DFT results

- BeCd3Te3Se in R3m: PBEsol formation enthalpy -0.4 eV per atom